InGaZnO4 in a low-density amorphous state at 5.53 g/cm³, O atom (of those within 4 Å) whose 1s level changes most at an O vacancy (charge 0) | r²SCAN with half a core hole (remark: such values missed their lab check; a learned potential made the glass; some sites may ionize in a larger cell; some sites include a lasting rearrangement of the glass) | mean O K-edge absorption threshold energy over the 4 sites coordinated to 1 In and 2 Ga (defined at 0.25 Mb, 1 eV broadening, energy axis calibrated on the measured ZnO peak): 532.32 eV | mean O K-edge absorption onset over the 7 sites bonded to 1 In, 1 Ga and 1 Zn (cross-section threshold 0.25 Mb, 1 eV broadening, calibrated to the measured ZnO peak): 531.50 eV | E_centroid (O K-edge XAS, 528–548 eV, 1 eV broadening, calibrated to expt. ZnO peak, avg. of 32 sites): 538.78 eV | min E_centroid across 32 sites for O K-edge XAS (528–548 eV, 1 eV broadening, calibrated on the measured ZnO peak): 538.09 eV | O K-edge XANES centroid energy (max. of 32 sites, range 528–548 eV, broadening 1 eV, calibrated to the expt. ZnO peak): 539.46 eV | 1σ width of the distribution of O K-edge spectral centroids over 32 absorbing sites: 0.36 eV